KBO2 (I-42d) / DD-r2SCANH / theoretical band-gap energy 10.39 eV